Task: estimate the HSE06 hybrid DFT result for ordered YTe0.5S0.5 (R-3m, no. 166) (remark: without LO-TO splitting).
Answer: highest Γ-point phonon frequency 315 1/cm

Task: estimate the EAM (force field) result for TaNi4 (I4/m) (remark: without LO-TO splitting).
Answer: highest Γ-point phonon frequency 286 1/cm

Q: What does MACE-MPA-0 (machine-learned potential) give for Ag2Fe6PdPt (P4mm, no. 99) (remark: without LO-TO splitting)?
A: The highest Γ-point phonon frequency is 209 1/cm.

Q: What does r2SCAN+D3(BJ) give for C6H3Cl2NO2 (P21/m) (at 6 GPa) (remark: without LO-TO splitting)?
A: The highest Γ-point phonon frequency is 3283 1/cm.

Q: What does PET-OMat-S (machine-learned potential) give for AlAuHg2S4 (I-42m, no. 121) (remark: without LO-TO splitting)?
A: The highest Γ-point phonon frequency is 395 1/cm.

Q: What does SevenNet-0 (machine-learned potential) give for LuO6V2 (C2/m, no. 12) (remark: doubtful: it relaxed to a cell whose proportions differ from the given one's by over 8%; without LO-TO splitting)?
A: The highest Γ-point phonon frequency is 912 1/cm.

Q: What does PET-OMat-S (machine-learned potential) give for BaCoF6 (R-3m, no. 166) (remark: without LO-TO splitting)?
A: The highest Γ-point phonon frequency is 571 1/cm.

Task: estimate the GFN1-xTB (tight binding) result for AlGa4InN6 (Cmmm, no. 65) (+1.6% uniaxial strain along [001]) (remark: without LO-TO splitting).
Answer: highest Γ-point phonon frequency 449 1/cm

Task: estimate the DFT (PBEsol) result for LiNbO6Sc2 (P21/c, no. 14) (remark: without LO-TO splitting).
Answer: highest Γ-point phonon frequency 752 1/cm

Q: What does DFT (PBEsol) give for MnPd2Co3 (C2/m) (remark: without LO-TO splitting)?
A: The highest Γ-point phonon frequency is 270 1/cm.

Q: What does WC give for Br6K2Ta (Fm-3m, no. 225) (remark: without LO-TO splitting)?
A: The highest Γ-point phonon frequency is 219 1/cm.

Q: What does MACE-MPA-0 (machine-learned potential) give for InSn4Sr (Immm, no. 71) (remark: without LO-TO splitting)?
A: The highest Γ-point phonon frequency is 126 1/cm.